Q: What does ωB97M(2)//PBE0-D3(BJ) give for the gas-phase reaction GeMe3(O2CH) → GeHMe3 + CO2 (remark: not checked against measurements)?
A: The Δ‡H at 298 K (one step) is 203.9 kJ mol⁻¹.

Q: What does ωB97M-V/SMD//B3LYP-D4 give for the fourth transition state in the aqueous cleavage of the Y-O bond of Y(OH)F(H2O)-OY(OH)2(H2O) (a cluster model of Y2O3) by H3PO4 (3 further explicit waters, etchant at 1 mol/L, a path on which the metal first binds the new group; at this point: Y-O breaks) (remark: the vibrations don't confirm a saddle)?
A: The Wiberg bond order (WBO) of the yttrium–oxygen bond to the leaving group is 0.05, the net atomic charge of the yttrium centre from intrinsic atomic orbitals is 1.49 e and the partial charge on the leaving oxygen from intrinsic atomic orbital analysis is -0.71 e.

Task: estimate the BEEF-vdW on rescaled rev-vdW-DF2 geometries result for W_Si in TiSi$_2$(111) (C54 phase, Si termination, depth 3.1 Å) (lattice constants ordered a < b < c) (remark: the same calculation in rev-vdW-DF2 missed its lab check on pure metals; the clean surface is partly reconstructed).
Answer: E$_f$(W_Si) with respect to solid W and Si 1.43 eV and segregation energy ΔE$_{seg}$ referenced to a like site 4.4 Å beneath the surface (negative values favour this site) -0.53 eV

Task: estimate the rev-vdW-DF2 result for SiH$_2$F$_2$ on Si-terminated tetragonal WSi$_2$(112) (remark: this method missed its lab check).
Answer: adsorption energy ΔE$_{ads}$ (exothermic negative) -0.25 eV and formation energy referenced to gas-phase HF, SiH$_4$ and H$_2$ -2.72 eV

Task: estimate the HSE06 result for Ti on Ga's site next to a vacancy of Ga in beta-Ga2O3 in C2/m (charge 0, spin 1, on the Ga site with 4 O at a mean 1.84 Å and the Ga site with 4 O at a mean 1.84 Å, about C2h symmetry, nucleus: O with 2 Ga at 1.98 Å, with the most spin, mean of 2 alike).
Answer: l = 1 component of the spin population in the atom's PAW sphere 0.736 electrons

Task: estimate the DD-RSH-CAM result for Zr on Si's site in zinc-blende GeSi in F-43m.
Answer: closest zirconium–germanium distance, charge state 0 2.55 Å and distance of the Zr atom from the lattice site, charge 0 1.09 Å

Task: estimate the optB88-vdW//rev-vdW-DF2 result for NH$_2$ adsorbed on Ru(0001) already carrying 11.8 O adatoms per square nanometre (supercell area of 1.02 nm²) (remark: the same calculation in rev-vdW-DF2 missed its lab check on clean surfaces).
Answer: ΔE$_f$ [NH$_3$(g)/H$_2$(g) reference] -0.19 eV and ΔΔE_ads vs. clean surface (positive = weaker binding) 0.55 eV

Task: estimate the transition-state theory on r2SCAN+rVV10 result for the reaction O-[C4H12NSi]* + HfCl4 → O-HfCl3* + [C4H12NSi]Cl at a full inhibitor layer of bis(dimethylamino)dimethylsilane (bound by SiMe2(NMe2)2 + H* → SiC4H12N* + C2H7N; 2.1 per nm²), less one molecule per cell, on a-SiO$_2$ with a surface OH coverage of 4.1 per nm² (1.45 nm² supercell, gas pressure 10 Pa) (remark: not checked against measurements; one patch of a glass that a learned potential made; the reference layer relaxed to a lower form; the slab has a lower form; with estimated vibrations).
Answer: log10 of the attempt frequency for reaction from the adsorbed state in s⁻¹ at 250 °C 13.1 and log10 of the first-order rate constant for reaction of the adsorbed species, in s⁻¹, at 250 °C -5.0

Q: What does r2SCAN give for an O vacancy near the interface of amorphous HfO2 on amorphous In3GaZn2O8 (2.5 Å into the amorphous In3GaZn2O8 from interface 1, at a site bonded to 3 In + 1 Zn) (remark: one site in one model; one charge is only metastable; the glass itself may hold the carrier; a lower structure may be missing; the same calculation in HSE06 missed its lab check)?
A: The defect level (+2/+1) above E$_V$ of a-In$_3$GaZn$_2$O$_8$ is 1.53 eV and the defect level (+2/0) above E$_V$ of a-In$_3$GaZn$_2$O$_8$ is 1.41 eV.

Q: What does r2SCAN+rVV10 give for polar orthorhombic (Pca21) ZrO2 with Sr on 3.12% of the cation sites and W on 3.12% of the cation sites (stress-free, one quasi-random Zr30SrWO64 cell)?
A: The ECN of Sr is 6.8, the average bond length l$_{av}$ of Sr is 2.388 Å, the ECN of Zr is 6.6, the average bond length l$_{av}$ of Zr is 2.144 Å, the ECN of W is 6.2 and the average bond length l$_{av}$ of W is 1.968 Å.

Q: What does HISS give for N on O's site in amorphous In-Ga-Zn oxide (In:Ga:Zn = 2:1:2) (at an O site originally bonded to Ga at 1.94 Å, Zn at 1.98 Å, Zn at 1.99 Å, In at 2.22 Å, Fermi level at the conduction band minimum, against ½N2 and ½O2) (remark: a learned potential made the glass; not checked against measurements, and a related check on crystals missed; a single hole may be bound too weakly; one site in one model; includes a lasting rearrangement of the glass)?
A: The formation energy in charge state 0 is 5.09 eV.

Q: What does PBEsol on r2SCAN geometries give for an interstitial Rb atom in organosilicate glass (SiCOH) with 25% CH$_2$ bridges (+1 charge state, Fermi level at the middle of the gap, averaged over supercells using the most stable site in each) (remark: not checked against measurements; the glass is a bond-switching model)?
A: The E$_{sol}$ (ref. bulk Rb) is -1.44 eV and the incorporation energy relative to an isolated Rb atom is -2.27 eV.

Q: What does LAK on r2SCAN geometries give for an O atom (bonded to 2 In and 1 Ga; 3.06 Å from the defect) at an O vacancy holding one H (charge -1; as H on metal; the missing O was bonded to 2 In, 1 Ga and 1 Zn; nearest metals In at 1.9 Å, Ga at 1.9 Å, Zn at 2.0 Å, In at 2.7 Å and Ga at 3.6 Å) in amorphous InGaZnO$_4$ generated with a cooling rate of 270 K/ps (remark: such values missed their lab check; a learned potential made the glass; it may ionize in a larger cell; metals trap two of the electrons, and in HSE06 such forms are almost never as stable as charge +1)?
A: The electric quadrupole coupling constant C_Q of the O-17 nucleus is 5.35 MHz.

Q: What does PBEsol give for wurtzite ZnO with La on 8.33% of the cation sites and compensating vacancies on 4.17% of the cation sites (stress-free, one quasi-random Zn42La4O48 cell, single domain) (remark: the same calculation in r2SCAN+rVV10 missed its lab check)?
A: The d$_{33}$ is 11.3 pm/V, the d$_{31}$ is -5.5 pm/V, the d$_{15}$ is -9.9 pm/V and the d33,f piezo coefficient of a clamped thin film (c-axis direction) is 6.15 pm/V.

Task: estimate the HSE06 result for a single nitrogen vacancy near the interface of fully strained Al$_{0.25}$Ga$_{0.75}$N on (0001)-oriented GaN (6.1-Å depth in Al$_{0.25}$Ga$_{0.75}$N relative to interface 1, where Al$_{0.25}$Ga$_{0.75}$N meets the (0001) Ga-face of GaN, 1 bonds to Al and 3 to Ga) (remark: one site in one model).
Answer: net spin moment, q = +2 1 Bohr magnetons, minimum Ga–Ga distance across the vacancy (q = +2) 3.54 Å and peak single-atom spin from Hirshfeld population analysis, on Ga, in the +2 charge state 0.16 Bohr magnetons

Task: estimate the r2SCAN molecular dynamics result for one impact of a neutral 14.3 eV Xe atom on clean Pt(111) (configuration of maximum force on the projectile, approach at 45° from perpendicular, extrapolated incoming path passing two first-layer Pt atoms at 1.53 and 1.54 Å, target temperature 0 K) (remark: one trajectory, not a mean).
Answer: instantaneous force on the projectile 17.2 eV/Å, projectile–nearest Pt distance 2.07 Å, projectile depth below the topmost host atom (negative if above) -1.77 Å and projectile kinetic energy 8.76 eV